Simulation summary

- wolframite-type MoZnO₄ (110), 3.6 Å thick layer: TASK ionization potential 7.86 eV
- Si (001) in P2₁/m, film thickness: 15.7 Å, termination: H: HISS ionization potential 4.74 eV
- Hf3Zr2S4Se6 in Cm, sheet, 2 layers: HSE06+D3 (remark: doubtful) ionization potential 6.35 eV
- Ge₃SeTe₂ (112̄0) in P3m1, 8.2 Å thick layer: r2SCAN ionization potential 5.01 eV
- NaO2Cl in C2/c, (100) surface, 11.6 Å film: PBEsol ionization potential 5.24 eV
- FeTi2O5 in Cmcm, (001) surface, 15.0 Å film: HLE16 ionization potential 5.84 eV
- SiSn (010) in Pnnm, film thickness: 12.7 Å, termination: H: HSE06 ionization potential 4.75 eV
- Al₂BaS₄ (100) in I422, 15.3 Å thick layer: HSEsol+SOC ionization potential 6.92 eV
- VZnO₃ (001) in Pnma, 5.0 Å thick layer: HSE06 ionization potential 6.41 eV
- MoCu₂Se₄, W(Mo) in a sheet, 1-in-4 replacement: r2SCAN ionization potential 5.44 eV
- Ba₂HgAsBi (110) in Cmc2₁, 9.2 Å thick layer: r2SCAN ionization potential 2.60 eV
- SnAg₂BeTe₄ (100) in I4̄2m, 9.1 Å thick layer: SOGGA ionization potential 4.73 eV
- GaBiSe₃ (001) in P2₁/m, 20.0 Å thick layer: PBEsol ionization potential 4.37 eV
- InNbO4 in P2/c, (010) surface, 11.6 Å film: r2SCAN ionization potential 7.30 eV
- ZnCd₄STe₄ (100) in Imm2, 4.4 Å thick layer: r2SCAN ionization potential 5.44 eV
- HgRb₂GeSe₄ (100) in I4̄, 7.7 Å thick layer: HSE06 ionization potential 5.65 eV
- AlGa₄P₅ (112̄0) in R3m, 7.7 Å thick layer: AM05 ionization potential 5.30 eV
- GaRhSe₃, neutral V(Rh) in a sheet, 20-atom host supercell: SCAN ionization potential 5.66 eV
- LaH₂Cl, neutral V(H) (6-fold site) in a sheet, 72-atom host supercell: r2SCAN ionization potential 4.88 eV
- Bi₂AgS₃Cl (010) in P2₁/m, 9.9 Å thick layer: HSE06@PBE ionization potential 5.92 eV
- ZnHg₂MgS₄ (112̄0) in R3m, 4.0 Å thick layer: HSE06 ionization potential 6.53 eV
- HgNa₂Se₂ (110) in I4/mmm, 9.0 Å thick layer: TASK ionization potential 5.21 eV
- Pt₃Hf₂S₇Se₃, neutral V(Se) (site 1 of 3) in a sheet, 30-atom host supercell: PBEsol (remark: doubtful) ionization potential 5.32 eV
- In2AsSb in Pmc21, (110) surface, 3.9 Å film: HSE06 ionization potential 5.33 eV
- Mo₂WS₅Te, 2D form: TASK (remark: doubtful) ionization potential 5.18 eV
- Cd₃Mg₂S₃Te₂ (112̄0) in R3m, 4.3 Å thick layer: sX-LDA ionization potential 6.56 eV
- Sn₄AuRb₃ (100) in Pmmn, 10.6 Å thick layer: HISS ionization potential 3.27 eV
- trirutile Ta₂ZnO₆ (001), 18.3 Å thick layer: HSE06 ionization potential 8.18 eV
- AuLaO (101) in P4/nmm, 10.6 Å thick layer: MS-PBEl ionization potential 3.98 eV
- HfSn₂SiO₆ in R3, 2D form, 2 monolayers: optB88-vdW (remark: doubtful) ionization potential 4.91 eV
- La2PtN2 in I4/mmm, (110) surface, 10.5 Å film: HSE12+SOC ionization potential 3.15 eV
- NaKGe₂As₂ (112̄0) in P3m1, 7.6 Å thick layer: TASK ionization potential 2.73 eV